DD-PBE0 on HSE06 geometries gives substitutional beryllium next to substitutional nitrogen in carbon (C) (Fd-3m, cubic) (charge +1, spin 1, about C3v symmetry, nucleus: C with 4 C at 1.53 to 1.55 Å, 2.42 Å from the atom with the most spin, mean of 3 alike) an isotropic ¹³C hyperfine coupling a of 5.40 MHz, an axial ¹³C hyperfine coupling b (A∥ = a + 2b) of 2.16 MHz and a net spin on the atom (in its Voronoi cell) of 0.030 electrons.

PBEsol on HSE06 geometries predicts that cadmium substituting for silicon in 4H-carborundum (4H polytype, charge 0, spin 1, on the hexagonal site of Si, about Cs symmetry, nucleus: C with 3 Si at 1.84 to 1.86 Å and 1 Cd at 2.20 Å, with the most spin, mean of 3 alike) has an isotropic ¹³C hyperfine coupling a of 11.1 MHz, an axial ¹³C hyperfine coupling b (A∥ = a + 2b) of 14.0 MHz and a net spin on the atom (in its Voronoi cell) of 0.318 electrons.